Calculated properties

compound; system; theory; change in total supercell magnetisation on introducing a vacancy [μB]
B1 PbSe; neutral Se vacancy (V(Se)); r2SCAN+rVV10; 0.00